Calculated properties

formula; case; method; remark; result
amorphous SiO2 with 4.1 OH per 100 Å² of surface; "reaction O-[C5H13O2Si]* + Hf(NMe2)4 → O-Hf(NMe2)3* + [C5H13O2Si]NMe2 (Hf(NMe2)4 = tetrakis(dimethylamido)hafnium) at a full inhibitor layer of trimethoxy(propyl)silane (bound by Si(nPr)(OMe)3 + H* → SiC5H13O2* + CH4O; 2.8 per nm²), 1.45 nm² surface unit cell, gas-phase pressure of 10 Pa"; transition-state theory on r2SCAN+rVV10; "not checked against measurements; one patch of a glass that a learned potential made; the slab has a lower form; with estimated vibrations"; "log10 of the frequency factor for reaction of the adsorbed molecule in s⁻¹ at 250 °C 9.9; log10 of the rate constant from the adsorbed state in s⁻¹ at 250 °C -15.7"
clean (100) surface of TiN; "reaction MeSH → CH3S* + H* (by C-H scission, with the H going to the surface's N; MeSH = methanethiol), 1.16 nm² surface unit cell, gas-phase pressure of 10 Pa"; transition-state theory on r2SCAN+rVV10; "this method missed its lab check on sticking probabilities; with estimated vibrations"; "log10 of the frequency factor for reaction of the adsorbed molecule in s⁻¹ at 250 °C 12.5; log10 of the rate constant from the adsorbed state in s⁻¹ at 250 °C 1.9"
a-Si3N4 surface bearing 4.3 NH2 groups and 4.3 NH groups per nm²; "reaction [C5H9O2]* + HfCp(NMe2)3 → NMe2* + [C5H9O2]Hf(C5H5)(NMe2)2 (HfCp(NMe2)3 = (cyclopentadienyl)tris(dimethylamido)hafnium) at a full inhibitor layer of pivalic acid (bound by tBuCOOH + NH2* → C5H9O2* + NH3; 3.4 per nm²), less one molecule per cell,, 1.16 nm² surface unit cell, gas-phase pressure of 10 Pa"; transition-state theory on r2SCAN+rVV10; "not checked against measurements; from a constrained structure, not a true saddle; its edge-sharing tetrahedra may be unusually reactive; one patch of a glass that a learned potential made; the slab has a lower form; with estimated vibrations"; "log10 of the frequency factor for reaction of the adsorbed molecule in s⁻¹ at 250 °C 11.0; log10 of the rate constant from the adsorbed state in s⁻¹ at 250 °C -31.5"
amorphous InGaZnO4 with 6.9 OH per 100 Å² of surface; "reaction [C4H9S]* + HfCl4 → Cl* + [C4H9S]HfCl3 at a full inhibitor layer of butanethiol (bound by BuSH + OH* → C4H9S* + H2O; 5.2 per nm²), less one molecule per cell,, 1.16 nm² surface unit cell, gas-phase pressure of 10 Pa"; transition-state theory on r2SCAN+rVV10; "not checked against measurements; from a constrained structure, not a true saddle; one patch of a glass that a learned potential made; the products lie above the transition state; the slab has a lower form; the top may be a constrained point on the way into the layer; with estimated vibrations"; "log10 of the frequency factor for reaction of the adsorbed molecule in s⁻¹ at 250 °C 13.1; log10 of the rate constant from the adsorbed state in s⁻¹ at 250 °C 6.0"
amorphous HfO2 with 6.7 OH per 100 Å² of surface; "reaction O-H* + Hf(NMe2)4 → O-Hf(NMe2)3* + HNMe2 (Hf(NMe2)4 = tetrakis(dimethylamido)hafnium) at a full inhibitor layer of methanethiol (bound by MeSH + OH* → CH3S* + H2O; 3.3 per nm²), less one molecule per cell,, 1.19 nm² surface unit cell, gas-phase pressure of 10 Pa"; transition-state theory on r2SCAN+rVV10; "not checked against measurements; one patch of a glass that a learned potential made; with estimated vibrations"; "log10 of the frequency factor for reaction of the adsorbed molecule in s⁻¹ at 250 °C 12.2; log10 of the rate constant from the adsorbed state in s⁻¹ at 250 °C 12.8; log10 of the reaction probability at 250 °C 0.0"
amorphous Al2O3 with 7.2 OH per 100 Å² of surface; "reaction Mo(cht)(CO)3 → Mo(cht)(CO)2* + CO (Mo(cht)(CO)3 = tricarbonyl(cycloheptatriene)molybdenum) at a full inhibitor layer of butylphosphonic acid (bound by BuPO3H2 + OH* → PC4H10O3* + H2O; 5.4 per nm²), 1.11 nm² surface unit cell, gas-phase pressure of 10 Pa"; transition-state theory on r2SCAN+rVV10; "not checked against measurements; from a constrained structure, not a true saddle; one patch of a glass that a learned potential made; the reference layer relaxed to a lower form; the slab has a lower form; with estimated vibrations"; "log10 of the frequency factor for reaction of the adsorbed molecule in s⁻¹ at 250 °C 11.8; log10 of the rate constant from the adsorbed state in s⁻¹ at 250 °C -117.8"
pristine Ru(0001); "reaction [C2H4S2]H* + Ru(EtCp)2 → [C2H4S2]Ru(EtCp)* + EtCpH (Ru(EtCp)2 = bis(ethylcyclopentadienyl)ruthenium) at a full inhibitor layer of 1,2-ethanedithiol (bound by ethanedithiol → C2H5S2* + ½ H2; 3.2 per nm²), 1.57 nm² surface unit cell, gas-phase pressure of 10 Pa"; transition-state theory on r2SCAN+rVV10; "not checked against measurements; with estimated vibrations"; "log10 of the frequency factor for reaction of the adsorbed molecule in s⁻¹ at 250 °C 12.8; log10 of the rate constant from the adsorbed state in s⁻¹ at 250 °C -4.8"
Cu native-oxide surrogate, Cu2O(100) with 5.6 bridging OH per square nanometer; "reaction [C4H9S]* + MoCl5 → Cl* + [C4H9S]MoCl4 at a full inhibitor layer of butanethiol (bound by BuSH + OH* → C4H9S* + H2O; 5.6 per nm²), less one molecule per cell,, 1.43 nm² surface unit cell, gas-phase pressure of 10 Pa"; transition-state theory on r2SCAN+rVV10; "not checked against measurements; from a constrained structure, not a true saddle; the products lie above the transition state; with estimated vibrations"; "log10 of the frequency factor for reaction of the adsorbed molecule in s⁻¹ at 400 °C 13.2; log10 of the rate constant from the adsorbed state in s⁻¹ at 400 °C 4.0"
bare Pt(111); reaction Hf(OtBu)4 → Hf(OtBu)3* + OtBu* (Hf(OtBu)4 = tetrakis(tert-butoxo)hafnium), 1.67 nm² cell, gas at 10 Pa; transition-state theory on r2SCAN+rVV10; "this method missed its lab check on sticking probabilities; its electronic state is in doubt; the saddle may be that of another motion; with estimated vibrations"; "log10 of the frequency factor for reaction of the adsorbed molecule in s⁻¹ at 250 °C 13.9; log10 of the rate constant from the adsorbed state in s⁻¹ at 250 °C 5.2"
pristine W(110); "reaction HfCp(NMe2)3 → Hf(C5H5)(NMe2)2* + NMe2* (HfCp(NMe2)3 = (cyclopentadienyl)tris(dimethylamido)hafnium) at a full inhibitor layer of butylphosphonic acid (bound by BuPO3H2 → PC4H10O3* + ½ H2; 5.4 per nm²), less one molecule per cell,, 1.48 nm² surface unit cell, gas-phase pressure of 10 Pa"; transition-state theory on r2SCAN+rVV10; "not checked against measurements; a surface atom is drawn up, over an unknown barrier; from a constrained structure, not a true saddle; the inhibitors move aside, over an unknown barrier; the reference layer relaxed to a lower form; with estimated vibrations"; "log10 of the frequency factor for reaction of the adsorbed molecule in s⁻¹ at 250 °C 8.2; log10 of the rate constant from the adsorbed state in s⁻¹ at 250 °C -87.5"
pristine Mo(110); "reaction MoCl5 → MoCl4* + Cl* at a full inhibitor layer of 1,3-dimethylimidazol-2-ylidene (bound by IMe → C5H7N2* + ½ H2; 2.6 per nm²), less one molecule per cell,, 1.54 nm² surface unit cell, gas-phase pressure of 10 Pa"; transition-state theory on r2SCAN+rVV10; "not checked against measurements; with estimated vibrations"; "log10 of the frequency factor for reaction of the adsorbed molecule in s⁻¹ at 400 °C 13.2; log10 of the rate constant from the adsorbed state in s⁻¹ at 400 °C 12.5"
(OH + H)/Si(100)-(2×1) (1 OH and 1 H per dimer, all OH on the same side of the row); reaction O-H* + MoO2Cl2 → O-MoOCl2(OH)*, 1.18 nm² surface unit cell, gas-phase pressure of 10 Pa; transition-state theory on r2SCAN+rVV10; "this method missed its lab check on sticking probabilities; a higher saddle may lie on the way; an unconfirmed saddle; from a constrained structure, not a true saddle; with estimated vibrations"; "log10 of the frequency factor for reaction of the adsorbed molecule in s⁻¹ at 250 °C 12.4; log10 of the rate constant from the adsorbed state in s⁻¹ at 250 °C 3.3"